hydroxylated hexagonal La₂O₃(0001) surface at a coverage of 10.0 OH nm⁻², surface O atom (bonded to 3 La; 1.0 Å below the adsorbate-free surface's top heavy atom) beside the adsorbed product of the step O-H* + ZnEt2 → O-ZnEt* + C2H6, 0.83 nm⁻² coverage
functional: r2SCAN+rVV10
remark: one of several forms of this termination; the surface is metastable, as it has a lower form; the product may have lower forms
smallest bond length d(O–La): 2.28 Å
length of the longest oxygen–lanthanum bond: 2.37 Å